{"formula": "MgHgS2", "sg": "R3m", "case": "Tl substituting for Hg (Tl_Hg), biaxially strained by +1.5% in the (0001) plane ({111} in cubic notation), substituted fraction 1/7", "xc": "PBEsol", "energy of substitution [eV]": 0.53}
{"formula": "Zr4C3N", "sg": "Pm-3m", "case": "F substituting for C (F_C), sublattice concentration 1/12", "xc": "PBE", "remark": "doubtful", "energy of substitution [eV]": -2.86}
{"formula": "hexagonal La2O3", "sg": "P-3m1", "case": "Cl substituting for O (4-fold site), 1 in 18", "xc": "SevenNet-l3i5 (machine-learned potential)", "energy of substitution [eV]": 3.55}
{"formula": "In3GaAl2N6", "sg": "P1", "case": "P substituting for N (site 2 of 6), 1 in 12", "xc": "r²SCAN", "energy of substitution [eV]": 2.58}
{"formula": "In3GaS4", "sg": "P3m1", "case": "Sn substituting for In (site 3 of 3), 1 in 12", "xc": "revPBE+D3(BJ)", "remark": "doubtful: it includes the strain energy of another functional's geometry", "energy of substitution [eV]": 1.25}
{"formula": "Ni2Al5", "sg": "P63/mmc", "case": "Co substituting for Ni (9-fold site), 1 in 8", "xc": "r2SCAN+rVV10", "remark": "doubtful: it includes the strain energy of another functional's geometry", "energy of substitution [eV]": 0.08}
{"formula": "HfTiSi2", "sg": "P21/m", "case": "vanadium substituting for Hf, sublattice concentration 1/8", "xc": "MACE-MPA-0 (machine-learned potential)", "energy of substitution [eV]": 0.86}
{"formula": "CrPtSe4", "sg": "P-3m1", "case": "Sb substituting for Se (Sb_Se) (next to 3 Cr), sublattice concentration 1/16", "xc": "LAK", "remark": "doubtful: it includes the strain energy of another functional's geometry", "energy of substitution [eV]": 1.08}
{"formula": "Al4P3As", "sg": "Amm2", "case": "Mg substituting for Al (next to 4 P), under -1.2% of biaxial strain in the (001) plane, 1 in 16", "xc": "PBEsol", "remark": "doubtful: it includes the strain energy of another functional's geometry", "energy of substitution [eV]": 1.05}
{"formula": "AgInI4", "sg": "P-3m1", "case": "Te substituting for I (Te_I) (site 3 of 4), sublattice concentration 1/24", "xc": "PBE+D3(BJ)", "energy of substitution [eV]": 0.42}
{"formula": "MoPt2Si3", "sg": "Pmc21", "case": "Au substituting for Pt (Au_Pt) (5-fold site), sublattice concentration 1/8", "xc": "PET-MAD-S 1.6 (machine-learned potential)", "energy of substitution [eV]": 1.63}
{"formula": "ZnSiN2", "sg": "R3m", "case": "Ga substituting for Si (Ga_Si), sublattice concentration 1/7", "xc": "SCAN", "remark": "doubtful: it includes the strain energy of another functional's geometry", "energy of substitution [eV]": 1.04}
{"formula": "Ta3NbO10", "sg": "Amm2", "case": "As substituting for O (As_O) (site 3 of 6), sublattice concentration 1/20", "xc": "PBE", "remark": "doubtful: it includes the strain energy of another functional's geometry", "energy of substitution [eV]": 5.81}
{"formula": "Ge3Si", "sg": "P3m1", "case": "Mn substituting for Si (Mn_Si) (site 2 of 2), sublattice concentration 1/8", "xc": "PET-OMat-S (machine-learned potential)", "energy of substitution [eV]": 1.66}
{"formula": "FeSb3", "sg": "Im-3", "case": "Sn substituting for Sb, 1 in 24", "xc": "PBE", "energy of substitution [eV]": 0.37}
{"formula": "TiNb2TaC4", "sg": "P2/m", "case": "Sc substituting for Ta, 1 in 4", "xc": "r²SCAN", "energy of substitution [eV]": -0.46}
{"formula": "Li2TaNbS6", "sg": "Pmc21", "case": "W substituting for Ta (W_Ta), sublattice concentration 1/4", "xc": "r²SCAN", "remark": "doubtful: it includes the strain energy of another functional's geometry", "energy of substitution [eV]": 2.21}
{"formula": "Hf2ZrTi2N5", "sg": "C2/m", "case": "Nb substituting for Ti (Nb_Ti), sublattice concentration 1/6", "xc": "PBE", "remark": "doubtful: it includes the strain energy of another functional's geometry", "energy of substitution [eV]": 1.28}
{"formula": "BiSb3Se2Te4", "sg": "Cm", "case": "As substituting for Te (As_Te) (site 1 of 4), sublattice concentration 1/12", "xc": "PBE+D3(BJ)", "remark": "doubtful", "energy of substitution [eV]": 0.77}
{"formula": "GaAlO3", "sg": "Cm", "case": "Cd substituting for Ga (Cd_Ga) (4-fold site), sublattice concentration 1/6", "xc": "r²SCAN", "remark": "doubtful: it includes the strain energy of another functional's geometry", "energy of substitution [eV]": 5.20}
{"formula": "TaWS2Se2", "sg": "P3m1", "case": "Sb substituting for Se (Sb_Se) (next to 3 W), sublattice concentration 1/8", "xc": "rVV10", "energy of substitution [eV]": 2.01}
{"formula": "ScCu2", "sg": "I4/mmm", "case": "Li substituting for Cu (Li_Cu), sublattice concentration 1/18", "xc": "revPBE", "remark": "doubtful: it includes the strain energy of another functional's geometry", "energy of substitution [eV]": 0.57}
{"formula": "Ga5Al2As7", "sg": "Cm", "case": "Zn substituting for Ga (site 2 of 5), 1 in 15", "xc": "PET-MAD-S 1.6+D3(BJ) (machine-learned potential)", "energy of substitution [eV]": 0.56}
{"formula": "full-Heusler TiAlRu2", "case": "Fe substituting for Ru (Fe_Ru), sublattice concentration 1/16", "xc": "MACE-MPA-0 (machine-learned potential)", "energy of substitution [eV]": 0.61}
{"formula": "zinc-blende ZnTe", "case": "Sb substituting for Te (Sb_Te), sublattice concentration 1/16", "xc": "PBEsol", "remark": "doubtful: it includes the strain energy of another functional's geometry", "energy of substitution [eV]": 1.40}
{"formula": "In3Ga3P2As4", "sg": "Pm", "case": "Si substituting for P (Si_P) (next to 1 Ga and 3 In), sublattice concentration 1/4", "xc": "PBEsol", "remark": "doubtful", "energy of substitution [eV]": 1.46}
{"formula": "W3MoS3Se5", "sg": "P3m1", "case": "I substituting for Se (I_Se) (site 4 of 5), sublattice concentration 1/15", "xc": "PBE", "remark": "doubtful: it includes the strain energy of another functional's geometry", "energy of substitution [eV]": 2.18}
{"formula": "Mg2Zn3Te5", "sg": "R3m", "case": "P substituting for Te (P_Te) (site 4 of 5), sublattice concentration 1/20", "xc": "r²SCAN", "remark": "doubtful: it includes the strain energy of another functional's geometry", "energy of substitution [eV]": 1.95}
{"formula": "rock-salt HfN", "sg": "Fm-3m", "case": "F substituting for N, 1 in 16", "xc": "SevenNet-0 (machine-learned potential)", "energy of substitution [eV]": 0.88}
{"formula": "MgCdS2", "sg": "R3m", "case": "Br substituting for S (next to 1 Cd and 3 Mg), 1 in 14", "xc": "PET-OMat-S (machine-learned potential)", "energy of substitution [eV]": 0.64}
{"formula": "rock-salt ThN", "sg": "Fm-3m", "case": "Cl substituting for N, 1 in 16", "xc": "PBEsol+SOC", "remark": "doubtful: it includes the strain energy of another functional's geometry", "energy of substitution [eV]": 1.26}
{"formula": "vacancy-ordered double perovskite Cs2TeI6", "case": "Hf substituting for Te (Hf_Te), sublattice concentration 1/4", "xc": "SCAN", "remark": "doubtful: it includes the strain energy of another functional's geometry", "energy of substitution [eV]": -4.16}